DFT results

At the MACE-MPA-0+D3(BJ) (machine-learned potential) level, LaYAl2O6 (P4/mmm, no. 123) shows a wavenumber of the lowest-lying optical phonon at the Brillouin zone centre (negative if imaginary) of -36.49 cm-1.

At the r2SCAN level, PdMg (P4/mmm, no. 123) shows a wavenumber of the lowest-lying optical phonon at the Brillouin zone centre (negative if imaginary) of 238.4 cm-1.